Formula; Symmetry; Case; Theory; Ionization energy [eV]
rhombohedral YOF; -; (01-12) surface, OF termination above Y, from the bulk band edges; r²SCAN; 6.83
MgAg2SiS4; I-4; (112) surface, S termination above Ag2MgSi, from the bulk band edges; HSE; 7.51
C12H12BN8Tl; P-1; (001) surface, H (out of NH) termination above half a plane of C2H2, C, H, N (out of NH) and Tl, from the bulk band edges; r2SCAN+rVV10; 5.49
GaNa3B4O9; P2_1/m; (120) surface, O termination above O, Na and B, from the bulk band edges; HSE; 7.82
VP2O7; P2_1; (100) surface, O termination above O, from the bulk band edges; r2SCAN+U; 8.19
Ti2CuLa5O7S5; Pnma; (101) surface, S (out of LaS) termination above La (out of LaS) and OS, from the bulk band edges; r²SCAN; 4.98
Y4C7; P21/c; (010) surface, ending in Y over Y and C, from the bulk band edges; HSE; 3.73
breyite (CaSiO3); -; (100) surface, O (out of CaO) termination above O, Ca (out of CaO) and SiO, from the bulk band edges; HSE; 8.58